First-principles data

CaPb2P2 [P63/mmc] was studied in r2SCAN+rVV10, where its lowest zone-centre optical mode frequency equals -12 cm-1 and its highest Γ-point phonon frequency including LO–TO splitting equals 315 cm-1.
Within r2SCAN+rVV10, Sn$_{2}$(SO$_{4}$)F$_{2}$ [C2/c] is found to have a lowest zone-centre optical mode frequency of 37 cm-1, a highest Γ-point phonon frequency including LO–TO splitting of 1236 cm-1 and a lowest principal static relative permittivity of 12.90.
Within r2SCAN+rVV10, K$_{2}$PtSe$_{2}$ [Immm] is found to have a lowest zone-centre optical mode frequency of 64 cm-1 and a highest Γ-point phonon frequency including LO–TO splitting of 233 cm-1.
Within r2SCAN+rVV10, silicon(IV) oxide [C2/m] is found to have a lowest zone-centre optical mode frequency of 14 cm-1 and a highest Γ-point phonon frequency including LO–TO splitting of 1281 cm-1.